With r2SCAN meta-GGA, we obtain for a (101̄1)-oriented surface of hexagonal MgMn₃Ru₃As₄ (P6̄m2) (Ru termination above 3 As and, on the other side, Mg termination above Mn) an average surface energy of 1.15 J m⁻² and an average of the principal surface stresses (mean of both faces, tension positive) of -0.1 N/m.
Calculations on a (001)-oriented surface of tetragonal Fe₂MnAl (I4mm) (2 Fe termination above MnAl and, on the other side, MnAl termination above 2 Fe) with r2SCAN meta-GGA yield an average surface energy of 1.99 J m⁻² and an average of the principal surface stresses (mean of both faces, tension positive) of 1.3 N/m.
Calculations on a (101̄1)-oriented surface of hexagonal BaPd₃Cu₂ (P6/mmm) (half a plane of Cu termination above Pd and, on the other side, half a plane of Cu termination above BaPd₂) with r2SCAN meta-GGA yield an average surface energy of 1.34 J m⁻² and an average of the principal surface stresses (mean of both faces, tension positive) of 1.1 N/m.
With r2SCAN meta-GGA, we obtain for a (101̄0)-oriented surface of C40 niobium disilicide (Nb termination above 2 Si and, on the other side, 2 Si termination above Si) an average surface energy of 2.30 J m⁻² and an average of the principal surface stresses (mean of both faces, tension positive) of 0.5 N/m.
With r2SCAN meta-GGA, we obtain for a (312̄)-oriented surface of monoclinic Ag₄HgGe₂S₇ (Cc) (Ag₄HgGe₂S₇ termination above Ag and, on the other side, S termination above Ag₂HgS₂) an average surface energy of 0.40 J m⁻² and an average of the principal surface stresses (mean of both faces, tension positive) of 0.2 N/m.
Calculations on a (101)-oriented surface of tetragonal Ta₃PdCu (I4mm) (Ta termination above Pd and, on the other side, Cu termination above Ta and Ta) with r2SCAN meta-GGA yield an average surface energy of 2.77 J m⁻² and an average of the principal surface stresses (mean of both faces, tension positive) of 2.0 N/m.
Calculations on the (20-21) surface of LaCo6Si4 (P-6m2) (ending in Si over Co2Si2 and, on the other side, ending in CoSi over Co) with r2SCAN meta-GGA yield an average surface energy of 1.87 J m⁻² and an average of the principal surface stresses (mean of both faces, tension positive) of 1.5 N/m.
With r2SCAN meta-GGA, we obtain for a (010)-oriented surface of orthorhombic Co₅Ga₃ (Cmmm) (Co₂Ga₂ termination above Co₃Ga and, on the other side, Co₃Ga termination above Co₂Ga₂) an average surface energy of 1.82 J m⁻² and an average of the principal surface stresses (mean of both faces, tension positive) of 2.7 N/m.
Calculations on a (110)-oriented surface of Cu3Au-type Ni₃Pt (NiPt termination above 2 Ni and, on the other side, 2 Ni termination above NiPt) with r2SCAN meta-GGA yield an average surface energy of 2.25 J m⁻² and an average of the principal surface stresses (mean of both faces, tension positive) of 1.4 N/m.
Calculations on the (0001) surface of KCaBe2(BO3)2F (P-31c) (ending in Be over BO3 and, on the other side, ending in KF over Be) with r2SCAN meta-GGA yield an average surface energy of 0.37 J m⁻² and an average of the principal surface stresses (mean of both faces, tension positive) of 0.2 N/m.
With r2SCAN meta-GGA, we obtain for a (101̄1)-oriented surface of CaCu5-type YbNi₅ (half a plane of Ni termination above Ni and Ni and, on the other side, half a plane of Ni termination above YbNi₂) an average surface energy of 2.12 J m⁻² and an average of the principal surface stresses (mean of both faces, tension positive) of 1.4 N/m.
With r2SCAN meta-GGA, we obtain for the (102) surface of Cu2InGaSe4 (I-4) (ending in half a plane of Se over Se and, on the other side, ending in half a plane of Se over Cu2InGaSe2) an average surface energy of 0.54 J m⁻² and an average of the principal surface stresses (mean of both faces, tension positive) of 0.6 N/m.
Calculations on a (0001)-oriented surface of rhombohedral HgSbAs (R3m) (Sb termination above As and, on the other side, Hg termination above As) with r²SCAN+rVV10 yield an average surface energy of 0.23 J m⁻² and an average of the principal surface stresses (mean of both faces, tension positive) of 0.6 N/m.
With r2SCAN meta-GGA, we obtain for the (211) surface of Y4Si3 (I-43d) (ending in half a plane of Y over Y and Si) an average surface energy of 1.38 J m⁻² and an average of the principal surface stresses (mean of both faces, tension positive) of 0.6 N/m.
Calculations on a (0001)-oriented surface of trigonal LaYAg₂Sn₂ (P3m1) (half a plane of La termination above Sn and, on the other side, half a plane of La termination above Ag) with r2SCAN meta-GGA yield an average surface energy of 1.19 J m⁻² and an average of the principal surface stresses (mean of both faces, tension positive) of 0.0 N/m.
With r2SCAN meta-GGA, we obtain for a (011)-oriented surface of orthorhombic La₂RhN₃ (Immm) (N termination above Rh and, on the other side, La termination above N) an average surface energy of 1.57 J m⁻² and an average of the principal surface stresses (mean of both faces, tension positive) of 2.4 N/m.
With r2SCAN meta-GGA, we obtain for a (001)-oriented surface of orthorhombic SrRhPt (Imma) (2 Pt termination above Sr and, on the other side, Sr termination above 2 Rh) an average surface energy of 1.46 J m⁻² and an average of the principal surface stresses (mean of both faces, tension positive) of 1.7 N/m.
With r2SCAN meta-GGA, we obtain for a (101)-oriented surface of tetragonal LaPtGe (I4₁md) (La termination above Pt and, on the other side, La termination above Ge) an average surface energy of 1.24 J m⁻² and an average of the principal surface stresses (mean of both faces, tension positive) of 0.8 N/m.
With r²SCAN+rVV10, we obtain for the (001) surface of Ga4SnSb2Se (I-42m) (ending in half a plane of Ga over SnSe and, on the other side, ending in half a plane of Ga over 2 Sb) an average surface energy of 0.82 J m⁻², an onset of empty surface states below the bulk CB edge of 0.15 eV and an average of the principal surface stresses (mean of both faces, tension positive) of 0.4 N/m.
Calculations on a (0001)-oriented surface of hexagonal Y₁₀Sn₃Sb₃ (P6̄2m) (half a plane of Y termination above Y₃Sb₃ and, on the other side, half a plane of Y termination above Y₃Sn₃) with r2SCAN meta-GGA yield an average surface energy of 1.06 J m⁻² and an average of the principal surface stresses (mean of both faces, tension positive) of 0.6 N/m.
Calculations on a (001)-oriented surface of monoclinic Ba₆O₅F (C2/m) (half a plane of Ba termination above 3 O and, on the other side, half a plane of Ba termination above O₂F) with r2SCAN meta-GGA yield an average surface energy of 0.58 J m⁻² and an average of the principal surface stresses (mean of both faces, tension positive) of -0.1 N/m.
With r2SCAN meta-GGA, we obtain for a (001)-oriented surface of orthorhombic LaRhPd (Imma) (half a plane of La termination above 2 Pd and, on the other side, half a plane of La termination above 2 Rh) an average surface energy of 1.25 J m⁻² and an average of the principal surface stresses (mean of both faces, tension positive) of 1.7 N/m.
With r2SCAN meta-GGA, we obtain for the (0001) surface of Mg5Rh2 (P63/mmc) (ending in Mg over 3 Mg and, on the other side, ending in 3 Mg over Mg3Rh4) an average surface energy of 0.96 J m⁻² and an average of the principal surface stresses (mean of both faces, tension positive) of 1.8 N/m.
Calculations on a (101)-oriented surface of tetragonal Ti₄VRh₃ (I4/mmm) (Ti termination above Rh and Ti and, on the other side, Rh termination above Ti and V) with r2SCAN meta-GGA yield an average surface energy of 2.48 J m⁻² and an average of the principal surface stresses (mean of both faces, tension positive) of 1.7 N/m.